| Compound | Space group | Case | Theory | Remark | Result |
|---|---|---|---|---|---|
| In3Al3Se2Te4 | Cm | +1% biaxial strain in the (001) plane | HSE06+D3 | - | a 19.07 Å; lattice parameter b 4.094 Å; lattice constant c 10.58 Å; ρ 4.596 g/cm³; ⟨dNN⟩ 2.632 Å; smallest first-neighbour distance of aluminum 2.505 Å |
| CdH12TeO9 | R3, #146 | at 3 GPa | mBEEF | doubtful | directionally averaged hole effective mass (harmonic mean) 4.636 mₑ |
| barium lead sulfide Ba2PbS3 | P-3m1, #164 | - | PET-OMAD-S (machine-learned potential) | - | bulk modulus K 47 GPa |
| Mg2Sc2Pt3 | R-3m | -3% biaxial strain in the (0001) plane | PET-OMAD-S (machine-learned potential) | - | energy relative to the unstrained structure 21.34 meV atom⁻¹; ⟨σ∥⟩ (tension positive) -6.264 GPa |
| cesium cadmium arsenide Cs4CdAs2 | R-3m, #166 | - | LAK | doubtful: it includes the strain energy of another functional's geometry | enthalpy of formation -0.54 eV per atom |
| Sn2Cd3SeTe4 | Cm, #8 | - | evGW0@r2SCAN | - | calculated band-gap energy 1.27 eV |
| MoRuCo4 intermetallic | F-43m, #216 | - | PBEsol | - | spin polarization near the Fermi level -42.30 % |
| lutetium scandium manganese carbide LuScMn4C4 | F222, #22 | +3.6% biaxial strain in the (001) plane | r2SCAN | - | a 6.426 Å; lattice parameter b 8.383 Å; lattice constant c 8.310 Å; ρ 7.237 g/cm³; ⟨dNN⟩ 2.017 Å; smallest first-neighbour distance of carbon 1.892 Å |
| ordered Al0.5Ga0.5N | P3m1, #156 | P3m1 order with 12% unlike pairs | PET-MAD-S 1.6+D3(BJ) (machine-learned potential) | - | atomic volume 10.8 A^3/atom |
| zirconium tungsten tantalum silicide ZrW2TaSi4 | C2/m, #12 | - | PET-OMat-S (machine-learned potential) | - | Voigt–Reuss–Hill shear modulus 52.75 GPa; Hill-averaged Young's modulus 143.2 GPa; polycrystalline Poisson's ratio ν (Hill average) 0.357; longitudinal sound speed in the polycrystalline material 4.911 km s⁻¹; transverse elastic wave velocity in the polycrystal 2.317 km s⁻¹; Debye temperature derived from elastic moduli 308.8 K |
| Nb4Al | Fmmm | - | PBEsol | - | near-Fermi-level density of states (DOS, window half-width ≈ 0.2 eV) 0.971 states/eV per atom |
| CCl3F3Sn | C2/m, #12 | - | B3PW91 | - | calculated direct band gap 5.769 eV |
| C2H12N12O4 | C2/c | at 4 GPa | rVV10 | doubtful | directionally averaged hole effective mass (harmonic mean) 8.607 mₑ |
| Fe3Pd3Pt2Ni2 | Pm | - | WC | - | net magnetic moment μ 1.19 μB/atom |
| BF2 | Fm-3m, #225 | - | rev-vdW-DF2 | - | near-Fermi-level density of states (DOS, window half-width ≈ 0.2 eV) 0.720 states/eV per atom; average band velocity magnitude at EF 2.051 10⁵ m/s; E − E(P21/c) 2184 meV atom⁻¹ |
| Co2Fe5Ni5 intermetallic | C2/m, #12 | - | EAM (force field) | doubtful: it relaxed to a cell whose proportions differ from the given one's by over 8%; without LO-TO splitting | maximum zone-center phonon frequency (no LO-TO splitting) 305 cm⁻¹ |